First-principles data

[HSE06 hybrid DFT] baddeleyite (ZrO2), lithium atom occupying a zirconium lattice site, total spin moment of 1 μB in the -2 charge state and 0 μB in the -3 charge state (remark: one charge is never the lowest (negative U); such values missed their lab check): effective mode energy in charge state -2, one-dimensional -2/-3 configuration coordinate = 39 meV, ΔE_rel at q = -3, initial geometry q = -2 = 1.53 eV, dimensionless Huang–Rhys coupling constant S for the defect relaxing in charge state -3 from its charge -2 geometry = 31, effective mode energy in charge state -3, one-dimensional -2/-3 configuration coordinate = 45 meV, luminescence band width at 0 K for capture of an electron by the defect with charge -2 = 0.63 eV
[PBEsol on rescaled r2SCAN geometries] cubic Ir [#225], self-supporting film (orientation (111), thickness 0.89 nm), 4-layer slab: electronic density of states at the Fermi energy, N(EF) = 0.952 states/(eV atom)
[DFT (PBEsol)] orthorhombic Cu3Al [#59], random distribution of aluminum vacancies, 25% of Al sites, equivalent to 6.2 per 100 total lattice sites: typical Al–Al nearest-neighbor distance = 3.58 angstrom, typical nearest-neighbor distance from Al to Cu = 2.53 angstrom, typical Cu–Cu nearest-neighbor distance = 2.49 angstrom
[BEEF-vdW on rev-vdW-DF2 geometries] bare (001)-oriented monoclinic HfO2 surface, ordered monolayer of the phosphonic acid C4H11O3P (R-PO(OH)2 → RPO3H* + H*, R = butyl, H* on a surface anion) (remark: this kind of calculation missed its lab check; at one density or more, includes a rearrangement of the surface; at one density or more, protons moved, so the layer isn't quite the equation's product): surface coverage giving the lowest energy per molecule, out of 2.53 and 3.79 = 2.53 molecules/nm²
[rev-vdW-DF2] amorphous SiO2 with 4.1 OH/nm², band of the O-H stretch of hydrogen-bonded OH bonded to Si (one mode per cell) at the reacting site after the step O-H* + O-SiMe2(NMe2)* → (O)2SiMe2* + HNMe2 (earlier: SiMe2(NMe2)2 binds at O-H and loses NMe2 as HNMe2), computational cell 1.5 nm² in area (remark: not checked against measurements; one small patch, and a learned potential made the glass; the product may have lower forms): infrared intensity per cell for polarization perpendicular to the surface = 4.5 km/mol
[PBEsol + Boltzmann transport with a constant mean free path] D022 Al3V [I4/mmm], r2SCAN structure (remark: the same calculation in r2SCAN missed its lab check; the mean Hall coefficient's sign depends on the scattering that is assumed): ordinary RH (B ∥ a, B → 0, 295 K) = -9.42 ×10⁻¹⁰ m³/C, low-field ordinary Hall coeff. (295 K, B ∥ c, n-type negative) = 58.9 ×10⁻¹⁰ m³/C, ordinary ⟨RH⟩ (295 K, B → 0, orientation average) = 13.4 ×10⁻¹⁰ m³/C
[r2SCAN ΔSCF] reduced-density amorphous InGaZnO4 (ρ = 5.53 g cm⁻³), nearest metal to an H on metal at an O vacancy holding one H (charge +1) (remark: not checked against measurements; a learned potential made the glass; some sites aren't minima in HSE06; some sites include a lasting rearrangement of the glass): In 3d binding energy shift scatter (1σ, 6 sites where the selected atom is In) = 0.24 eV
[PBEsol molecular dynamics] (0001)-oriented graphite, one impact of a neutral 5 eV Ar atom, angle to normal: 60°, impact parameters: 1.74 Å and 1.03 Å (two top-layer C atoms), slab temperature: 0 K (remark: not checked against measurements; one trajectory, not a mean): exit energy of the reflected Ar = 3.83 eV, energy ratio E1/E0 of the scattered Ar projectile = 76.7 %
[rev-vdW-DF2] atomic hydrogen adsorbed on rhodium (111) with PF3 preadsorbed at 3.0 per nm², slab area 1.01 × 10⁻¹⁴ cm² per cell: shortest H–Rh bond length between adsorbate and surface = 1.84 angstrom
[r2SCAN+rVV10//rev-vdW-DF2] the reaction Ti(N(CH3)2)Cl2* → TiCl2* + N(CH3)2* on Al-terminated γ-TiAl(110) (remark: the same calculation in rev-vdW-DF2 missed its lab check; the energy of spin polarization is rev-vdW-DF2's; the slab's lower magnetic state isn't used): intrinsic activation energy of the surface step, from the adsorbed reactant = 1.08 eV
[transition-state theory on HSE06-D3(BJ)//r2SCAN+rVV10 (no better than guessing on published processes)] Mo native oxide (a-MoO3 model, OH density 4.1 nm⁻²) versus a-HfO2 (OH density 6.7 nm⁻²), initial uptake of MoO2Cl2 with no inhibitor, precursor supplied at 10 Pa (remark: r2SCAN+rVV10 missed its lab check on sticking probabilities; first steps on ideal surfaces, not a film's selectivity; one patch of a glass that a learned potential made; the limits are for a further step that takes 1 s or no time; this approach missed its lab check on selectivity; uptake on oxidised Mo is rough): lower limit of log10 of the uptake rate on oxidised Mo over that on HfO2 at 250 °C = -7.9, lower limit of log10 of the uptake rate on oxidised Mo over that on HfO2 at 400 °C = -7.1, lower limit of log10 of the uptake rate on oxidised Mo over that on HfO2 at 550 °C = -6.5, upper limit of the common logarithm of the ratio of the uptake rate on oxidized molybdenum to that on HfO2 at 250 °C = -2.8, upper limit of the common logarithm of the ratio of the uptake rate on oxidized molybdenum to that on HfO2 at 400 °C = -3.1, upper limit of the common logarithm of the ratio of the uptake rate on oxidized molybdenum to that on HfO2 at 550 °C = -3.3
[rev-vdW-DF2//r2SCAN+rVV10] Cu2O(100) with a bridging OH density of 5.6 nm⁻², as a model of the native oxide on Cu, reaction CoCp(CO)2 → Co(C5H5)(CO)* + CO (CoCp(CO)2 = dicarbonyl(cyclopentadienyl)cobalt), 1.43 nm² of surface per supercell (remark: r2SCAN+rVV10 missed its lab check on barriers; a structure isn't fully relaxed): activation energy from the adsorbed state = 1.25 eV, transition-state energy referenced to the reactants at infinite separation = 0.60 eV
[ωB97M-V//ωB97X-D3(BJ)] the gas-phase dissociative ionization e⁻ + MoSF4 → MoF4 + S⁺ + 2 e⁻ (remark: not checked against measurements): 0 K thermochemical threshold energy = 13.81 eV
[r2SCAN+rVV10//rev-vdW-DF2] dissociation of adsorbed AlI4 into adsorbed AlI3 and I on the Al/Sc-terminated Al3Sc(111) surface (remark: the same calculation in rev-vdW-DF2 missed its lab check; further bonds break past the saddle): intrinsic activation energy of the surface step, from the adsorbed reactant = 0.22 eV
[PBEsol ΔSCF on r2SCAN+rVV10 geometries] pristine NiSi(010) in the Pnma setting with b as the smallest lattice parameter, Cl atom (in Cl3Ti; bonded to Ti, and to Si of the surface; one of 2 alike) of reacted TiCl4 (split into Cl3Ti (on Ni and Si) and Cl (on Si)), at a coverage of 0.89/nm² (remark: not checked against measurements; the thin slab distorts; the surface is metastable, as it has a lower form; other products may be lower): Cl 2p3/2 CLS vs. Ti-bonded Cl in gas-phase TiCl4 (WF of the adsorbate-free surface added) = -2.35 eV
[ωB97X-D3(BJ)] gaseous SiH(OEt)2⁺, singlet, cation of: diethoxohydridosilicon: ZPE = 4.156 eV